anatase TiO2 with 1 Zr for Ti in 8 formula units, (101) film at -2% biaxial strain, space group Cm, the ideal anatase cell's axes / LDA (remark: the same calculation in r2SCAN+rVV10 missed its lab check; r2SCAN+rVV10 missed a lab check of how strain shifts anatase's soft mode) / soft-mode frequency along the a axis 105 1/cm / frequency of the b-polarised soft phonon 269 1/cm / polar soft-mode frequency ω$_{SM}$ along c 312 1/cm / a-axis soft-mode contribution normalized to the a-axis ionic dielectric constant 0.12 / Δε$_{soft}$/ε$_{ion}$ along b 0.48 / soft-mode share of the c-axis lattice permittivity 0.23
ZnO (zinc monoxide), $\mathrm{Mo_{Zn}}$, charge state +4, free-carrier scattering neglected, defect concentration 1 × 10²⁰ cm⁻³, T = 300 K, RTA / PBEsol (partly with r²SCAN force constants) + T-matrix and Boltzmann transport (remark: the same calculation in r2SCAN missed its lab check on dopants that give free carriers; the defect's scattering is probably a little low; the change in the bonds probably reaches beyond the atoms calculated; rough, as a distortion around the defect is nearly unstable) / ν at 50% cumulative κ$_L$ 1.6 THz / phonon mean free path ℓ at which the normalised accumulated κ is 50% 29 nm
1T-hafnium(IV) sulfide, $\mathrm{Cl_{S}}$ / r²SCAN+rVV10 with HSE06 band edges (remark: a further charge may be stable; this method missed its lab check) / most positive stable charge state 1 e / lowest value of q among the stable charge states 0.00 e
amorphous-phase InGaZnO$_4$, O atom (of a hydroxyl; neighbours Zn at 1.91 Å (which has 4 O), Ga at 2.13 Å (5 O), In at 2.31 Å (6 O); H at 0.979 Å; 0.98 Å from the defect) at interstitial H (charge +1; as a hydroxyl; nearest metals Zn at 2.2 Å, In at 2.5 Å, In at 2.6 Å, Ga at 2.6 Å and In at 2.7 Å) / HSE06 ΔSCF on r²SCAN geometries (remark: a learned potential made the glass; without the cell's charged background, about 0.2 eV higher per unit of positive charge) / O 1s core-level binding energy shift relative to the O average in the defect-free film 1.98 eV
AlN (aluminium nitride) (P6$_3$mc, No. 186), ordered alloy formed by replacing 1 out of every 6 Al atoms with Ga, wurtzite phase, neutral Al$_5$GaN$_6$ cell with P31m symmetry, under uniaxial tensile stress in the [0001] direction / r²SCAN / energy relative to the unstrained structure at 1% tensile strain 1.1 meV atom⁻¹ / energy relative to the unstrained structure at 2.5% tensile strain 7.4 meV atom⁻¹ / energy relative to the unstrained structure at 5% tensile strain 29.6 meV atom⁻¹ / energy relative to the unstrained structure at 7.5% tensile strain 66.1 meV atom⁻¹ / energy relative to the unstrained structure at 10% tensile strain 115.1 meV atom⁻¹ / energy relative to the unstrained structure at 12.5% tensile strain 174.0 meV atom⁻¹
free-standing (010) slab of polar orthorhombic (Pca21) ZrO$_2$ with 8 cation layers, c as the polar axis, 2 O removed from each side per 27 Å² cell, 2 F added for every O removed / one-shot HSE06 on r²SCAN+rVV10 orbitals and geometries (remark: not checked against measurements; the k-mesh can miss a band edge) / bulk-referenced electron affinity (average of the two surfaces) 3.02 eV
BN (F-43m), Cu substitutional on B, charge -2 / r²SCAN / ⟨q$_{Bader}$⟩ over 4 N atoms at 1.8 Å from the defect centre -2.20 e / ⟨q$_{Bader}$⟩ over 12 B atoms at 2.6 Å from the defect centre 2.23 e
rutile tin(IV) oxide, $\mathrm{Rh_{Sn}}$ / r²SCAN / rhodium Bader net charge at a total defect charge of +1 1.90 e / rhodium Bader net charge at a total defect charge of 0 1.73 e / rhodium Bader net charge at a total defect charge of -1 1.47 e
non-crystalline In-Zn oxide of metal composition In:Zn = 1:5, Zn atom (bonded to 4 O; 3.49 Å from the defect) at interstitial H (charge +1; as a hydroxyl; nearest metals Zn at 2.5 Å, Zn at 2.5 Å, Zn at 2.5 Å, Zn at 2.6 Å and Zn at 2.7 Å) / r²SCAN (remark: such values missed their lab check; a learned potential made the glass) / zinc-67 quadrupolar coupling C_Q -20.0 MHz / electric-field-gradient (EFG) asymmetry η 0.69
the aqueous cleavage of the Si-Si bond of SiH2(OH)-Si(SiH3)2GeH3 (a cluster model of SiGe) by F⁻, 3 further explicit waters, etchant at 1 mol/L, associative path / ωB97M-V/C-PCM//B3LYP-D4 (remark: this method missed its lab check; the change with temperature is unreliable) / log10(k$_{Eyring}$/s⁻¹) per bond at 80 °C with 1 mol/L etchant 6.5
amorphous TiO2 with 4.1 OH per nm², carrying the product of O-H* + MoF6 → O-MoF5* + HF (with that O pulled off the surface in the product's settled form), reaction MoOF5* + H2 → MoHOF4* + HF, 1.46 nm² supercell, gas pressure 10 Pa / transition-state theory on optB88-vdW//r²SCAN+rVV10 (remark: not checked against measurements; one patch of a glass that a learned potential made; the adsorbed and transition states count from slightly different forms of the surface; the precursor's own reaction is doubtful; the reference surface relaxed to a lower form; the surface rearranged as it relaxed) / log10 of the net rate per site in s⁻¹ at 150 °C, for this reaction in the absence of competing ones -16.1 / log10 of the net rate per site in s⁻¹ at 250 °C, for this reaction in the absence of competing ones -12.5 / log10 of the net rate per site in s⁻¹ at 350 °C, for this reaction in the absence of competing ones -10.1 / log10 of the net rate per site in s⁻¹ at 450 °C, for this reaction in the absence of competing ones -8.3
PtAl$_2$ (platinum dialuminide) (Fm-3m, No. 225), fluorite lattice, pulled along [111], free to deform laterally and in shear / r²SCAN (remark: past the first instability in r2SCAN) / transverse strain perpendicular to the loading direction and to [1-10] at 32.5% tensile strain -8.8 % / transverse strain perpendicular to the loading direction and to [1-10] at 35% tensile strain -9.0 % / transverse strain perpendicular to the loading direction and to [1-10] at 37.5% tensile strain -9.1 %
low-cristobalite SiO$_2$(101) with 4.9 single silanol groups per square nanometre, reaction O-SiMe3* + ZrCp(NMe2)3 → O-Zr(C5H5)(NMe2)2* + SiMe3(NMe2) (inhibitor's displacement; following O-H* + SiMe3(NMe2) → O-SiMe3* + HNMe2; the grafted Si is bonded to one O of the surface), cell cross-section 1.63 nm² parallel to the surface / HSE06-D3(BJ)//r²SCAN+rVV10 (remark: not checked against measurements; a lower path may exist) / ΔE‡ (from the adsorbed state) 2.30 eV / transition state energy with respect to the isolated reactants 1.08 eV / E$_b$,rev referenced to the adsorbed products 0.76 eV
process GeH(g) + e⁻ → Ge(g) + H⁺(g) + 2e⁻ / PBE0-D3(BJ)//ωB97X-D3(BJ) (remark: not checked against measurements; an atom's spin-orbit lowering may be too small) / thermochemical threshold at 0 K 16.37 eV
monoclinic HfO2 (P21/c), F on O's site next to Ti on Hf's site, in its lowest form at each charge / HSE (remark: the supercell may bias an open shell's anisotropy; not checked against measurements) / ΔE$_f$ (q = -1, E$_F$ = E$_{VBM}$) at a hydrostatic volume change ΔV/V$_0$ = -1.5% 64 meV / ΔE$_f$ (q = -1, E$_F$ = E$_{VBM}$) at a hydrostatic volume change ΔV/V$_0$ = +1.5% -43 meV / strain-induced shift in formation energy under -2% in-plane biaxial strain on (001), q = -1, E$_F$ = E$_{VBM}$ 82 meV / strain-induced shift in formation energy under +2% in-plane biaxial strain on (001), q = -1, E$_F$ = E$_{VBM}$ -102 meV / formation energy change ΔE$_{form}$ at the VBM for defect charge -1 (uniaxial stress ∥ [100], -1% strain) 62 meV / formation energy change ΔE$_{form}$ at the VBM for defect charge -1 (uniaxial stress ∥ [100], +1% strain) -62 meV
HfSi (hafnium monosilicide) (Pnma, No. 62), $\mathrm{Si_{i}}$ / r²SCAN (remark: this method missed its lab check on diffusion in compounds) / activation energy for migration along [100] 1.11 eV / Q$_a$ (E$_f$ + E$_m$), stoichiometric crystal at 300 °C 5.97 eV / migration barrier along b 1.66 eV / E$_f$ + E$_m$ for diffusion along [010], stoichiometric crystal at 300 °C 6.52 eV / migration barrier along c 1.66 eV / defect formation energy plus migration barrier along the c axis, stoichiometric crystal at 300 °C 6.52 eV
MoOI$_3$ adsorbed on the Si-terminated (10-11) surface of hexagonal MoSi$_2$ / r²SCAN+rVV10//rev-vdW-DF2 (remark: the same calculation in rev-vdW-DF2 missed its lab check on binding energies; the surface itself rearranges) / G$_{ads}$ (harmonic), 10 Pa, 200 °C -2.31 eV / G$_{ads}$ (harmonic), 10 Pa, 300 °C -1.99 eV / G$_{ads}$ (harmonic), 10 Pa, 400 °C -1.68 eV
SiO$_2$ on pseudomorphic Si$_{0.75}$Ge$_{0.25}$(001) with the in-plane lattice constant of Si, Si dangling bond (backed by two Si and one Ge, a centre of the Pb family) near the interface, 0.9 Å into the Si0.75Ge0.25 from interface 1, total charge 0, reaction: Si-Cl + H2O → Si-OH + HCl / HISS + transition-state theory with a kT/h prefactor (remark: one path at one site in one model; not checked against measurements) / log10 k$_f$ (k$_f$ in s⁻¹, ZPE-corrected) at 125 °C 4.2 / log10 k$_f$ (k$_f$ in s⁻¹, ZPE-corrected) at 400 °C 8.0 / log10 k_−1 (k_−1 in s⁻¹, reverse step, ZPE-corrected) at 125 °C 8.5 / log10 k_−1 (k_−1 in s⁻¹, reverse step, ZPE-corrected) at 400 °C 10.5
(111)-oriented Al$_3$Sc with Al(N(CH$_3$)$_2$)2Br adsorbed on its Al/Sc-terminated surface / detailed balance with unit sticking on rev-vdW-DF2 (remark: this method missed its lab check on binding energies) / log10(k$_{des}$/s⁻¹) at 200 °C -2.5 / log10(k$_{des}$/s⁻¹) at 300 °C 1.3 / log10(k$_{des}$/s⁻¹) at 400 °C 4.0
the gas-phase oxidative addition RhCl(PF3) + SiH2Cl2 → RhH(SiHCl2)Cl(PF3) / ωB97X-D3(BJ) / net atomic charge of Rh in the product from Hirshfeld population analysis 0.21 e
non-crystalline In-Zn oxide of metal composition In:Zn = 1:3, O atom (bonded to 3 In and 1 Zn; 2.71 Å from the defect) at interstitial H (charge -1; as H on metal; nearest metals Zn at 1.6 Å, Zn at 1.7 Å, In at 2.7 Å, Zn at 2.7 Å and In at 2.8 Å) / HSE06 on r²SCAN geometries (remark: such values missed their lab check; a learned potential made the glass; usually not the lowest form at this charge) / C_Q (e²qQ/h) of ¹⁷O 3.09 MHz
hydroxylated α-Al2O3(0001), with 15.3 bridging OH per nm², O atom (bonded to C and Sn; accepting an H bond from O; one of 4 alike) of intact adsorbed Sn(OMe)4, coverage 0.73 per nm² / r²SCAN ΔSCF on r²SCAN+rVV10 geometries (remark: its lab check passed, but had no case like this) / binding energy E$_b$ of the oxygen 1s level with respect to the vacuum level of the surface without adsorbates (calibrated to one measured line) 535.70 eV / ΔBE(O 1s) vs. the substrate peak 1.46 eV / initial-state contribution to the O 1s core-level shift relative to the substrate peak 1.43 eV / final-state (screening) contribution to the O 1s binding energy shift from the substrate line 0.03 eV
Si(100) (2×1) reconstructed surface with every dimer atom capped by one H, reaction Si-H* + AcOH → Si-OAc* + H2 (AcOH = acetic acid), 1.18 nm² supercell, gas pressure 10 Pa / transition-state theory on rev-vdW-DF2//r²SCAN+rVV10 (remark: this method missed its lab check on sticking probabilities) / log10 of the net rate per site in s⁻¹ at 150 °C, for this reaction in the absence of competing ones -8.0 / log10 of the net rate per site in s⁻¹ at 250 °C, for this reaction in the absence of competing ones -6.5 / log10 of the net rate per site in s⁻¹ at 350 °C, for this reaction in the absence of competing ones -5.4 / log10 of the net rate per site in s⁻¹ at 450 °C, for this reaction in the absence of competing ones -4.6
amorphous 1:3:6 indium-gallium-zinc oxide, Ga atom (bonded to 4 O at 1.82 to 1.92 Å), quenched sample no. 1, free of defects / r²SCAN with semicore states (remark: such values missed their lab check; a learned potential made the glass) / C_Q(⁷¹Ga) 29.2 MHz
reaction Me-amd* + O* → CH3NC(CH3)NCH2* + OH* on Ni(111), Me-amd: N,N'-dimethylacetamidinate / harmonic transition-state theory on RPBE//rev-vdW-DF2 / log10 k$_{fwd}$ (s⁻¹ per site, unit coverages) at 200 °C -2.4 / log10 k$_{fwd}$ (s⁻¹ per site, unit coverages) at 300 °C 0.1 / log10 k$_{fwd}$ (s⁻¹ per site, unit coverages) at 400 °C 1.9 / 300 °C reverse rate constant per site at unit coverages, log10(k/s⁻¹) 0.7
β-trisilicon tetranitride, $\mathrm{Ti_{i}}$ / HSE (remark: a lower state may be missing; less sure for a partly filled d or f shell; the host's gap may be too narrow; this method missed its lab check) / E(2+/+) - E$_{VBM}$ 2.79 eV / E$_{CBM}$ - E(2+/+) 2.98 eV / E(+/0) - E$_{VBM}$ 5.02 eV / donor ionization energy (+/0) 0.74 eV / acceptor ionization energy (0/-) 5.42 eV / E$_{CBM}$ - E(0/-) 0.34 eV
gaseous W(OMe)4⁻, doublet, anion of: tetramethoxotungsten / PBE0-D3(BJ)//ωB97X-D3(BJ) / electronic energy of the quartet relative to the doublet 0.27 eV
Σ51 (551)[1-10] symmetric tilt grain boundary in rock-salt MgO / r²SCAN (remark: not checked against measurements; a lower structure may exist) / work of separation into two free surfaces 2.25 J/m²
gaseous SnMeF, name: fluoro(methyl)tin / CCSD(T)//ωB97X-D3(BJ) (remark: not checked against measurements) / ionization energy without geometry relaxation 9.01 eV / IP_ad 8.73 eV / electron affinity at the fixed neutral geometry 0.80 eV / EA_adiab 0.91 eV / VDE (anion) 0.98 eV
amorphous 3:2:1 indium-gallium-zinc oxide, O atom (bonded to 1 In, 1 Ga and 1 Zn; 2.43 Å from the defect) at an O vacancy holding one H (charge +1; as H on metal; the missing O was bonded to 2 In and 1 Zn; nearest metals In at 1.9 Å, Zn at 2.3 Å, In at 2.6 Å, Ga at 2.9 Å and Ga at 3.3 Å) / HSE06 on r²SCAN geometries (remark: such values missed their lab check; a learned potential made the glass; includes a lasting rearrangement of the glass) / C_Q (e²qQ/h) of ¹⁷O 5.84 MHz
hydrogenated amorphous silicon carbonitride (a-SiCN:H, 39 at.% H, Si$_{36}$N$_{22}$C$_{28}$H$_{54}$ cell), reaction Si-N + H2 → Si-H + H-N of one molecule with one Si-N bond, at one 1.78 Å bond picked as typical, with the attacked Si bonded to 3 N and 1 C, and the leaving N to 3 Si at angles of 120° and 125° to the bond, before the molecule comes / r²SCAN+rVV10 (remark: the glass is a bond-switching model) / Bader charge on the attacked Si atom 3.02 e / Bader charge on the leaving N atom -2.29 e
(2×2)-O/Ru(0001) with 1/4 ML of O at hcp sites, reaction Ru(dmbd)(CO)3 → C9H9O3Ru* + H* (by C-H scission, on the surface's metal atoms; Ru(dmbd)(CO)3 = tricarbonyl(2,3-dimethylbutadiene)ruthenium), cell footprint 1.01 nm² / r²SCAN+rVV10 / transition-state Bader charge of the reacting Ru atom 0.08 e / transition-state Bader charge of the reacting C atom -0.15 e / transition-state Bader charge of the reacting H atom -0.04 e